crystal; symmetry; functional; first-shell Se bond distance (max.) [Å]
HFeSe2; Pnnm, #58; GGA-PBEsol; 1.705